Calculated properties

1. PtPd3Ga4 (R3, #146), cobalt substitutional on palladium (Co(Pd)), site fraction 1/12: r²SCAN density of states within about 0.4 eV of the Fermi level 0.330 states/eV per atom
2. TiMoSi (Pnma, #62): r²SCAN density of states within about 0.4 eV of the Fermi level 0.474 states/eV per atom
3. Ru3PdAl4 (Pmmm, #47), neutral ruthenium-on-aluminum antisite (Ru(Al)) (next to 6 Al and 8 Ru), calculated in a cell of 32 atoms: r²SCAN+D3(BJ) density of states within about 0.4 eV of the Fermi level 0.491 states/eV per atom
4. Mg6VFeO8 (P4/mmm, #123), neutral vanadium-on-magnesium antisite (site 1 of 3), calculated in a cell of 32 atoms: GGA-PBEsol density of states within about 0.4 eV of the Fermi level 0.358 states/eV per atom, spin polarisation near the Fermi level 12.52 %, net spin moment of the cell 15.06 μB, largest spin moment on one atom 3.151 μB
5. Ti4AuSiN2 (P-6m2, #187), germanium substitutional on silicon (Ge(Si)), site fraction 1/4: r²SCAN density of states within about 0.4 eV of the Fermi level 0.489 states/eV per atom
6. PdAu6Cu (P4/mmm), neutral Cu interstitial, 32-atom cell: r²SCAN+rVV10 density of states within about 0.4 eV of the Fermi level 0.280 states/eV per atom
7. Mg5Rh6Bi (C2/m, #12), neutral magnesium vacancy (V(Mg)) (site 1 of 3), calculated in a cell of 36 atoms: HSE density of states within about 0.4 eV of the Fermi level 0.323 states/eV per atom
8. NaSrTa2O6 (Cmmm), neutral O vacancy (site 2 of 3), 30-atom cell: r²SCAN density of states within about 0.4 eV of the Fermi level 0.223 states/eV per atom
9. ordered Hf0.5Ti0.5Te2 (P2/m, #10), bismuth substitutional on hafnium (Bi(Hf)), site fraction 1/4: HSE06+D3(BJ) density of states within about 0.4 eV of the Fermi level 0.189 states/eV per atom
10. SnGe3 (R3m), neutral Sn-on-Ge antisite (site 6 of 6), 32-atom cell: GGA-PBEsol density of states within about 0.4 eV of the Fermi level 0.098 states/eV per atom
11. HfTa3Nb2N6 (P3m1): BEEF-vdW density of states within about 0.4 eV of the Fermi level 0.222 states/eV per atom
12. SrMg7Al5 (Cm, #8): r²SCAN density of states within about 0.4 eV of the Fermi level 0.368 states/eV per atom
13. Ba2MgBiO6 (Fm-3m): r²SCAN density of states within about 0.4 eV of the Fermi level 0.735 states/eV per atom
14. Mn (manganese) (P63/mmc, #194), substitutional nickel impurity (Ni(Mn)) (site 1 of 2), 4.17% Ni substitution: DFT-LDA (remark: doubtful: the average over energy may be far from the value at the Fermi level itself, and can even change the other way) density of states within about 0.4 eV of the Fermi level 1.395 states/eV per atom
15. Ag6Cu5Al (Amm2, #38), neutral boron interstitial (B(i)), calculated in a cell of 36 atoms: HSE density of states within about 0.4 eV of the Fermi level 0.242 states/eV per atom
16. RuIrO4 (I41md, #109), neutral ruthenium vacancy (V(Ru)), calculated in a cell of 24 atoms: vdW-DF2 density of states within about 0.4 eV of the Fermi level 0.556 states/eV per atom